DFT results

compound; space group; theory; thin-film extinction coefficient (k) at λ = 193 nm; index of refraction of the film at 193 nm
BaCd(CO₃)₂; R3̄, #148; r²SCAN with the gap of HSE06, with independent particles; 0.04; 1.97